Calculated properties

## TaN in P6̄2m, ε-phase, [21̄1̄0] tension, all other stress components relaxed
r²SCAN results
stiffness of the softest long-wavelength acoustic wave (at 17.5% tensile strain): 55.9 GPa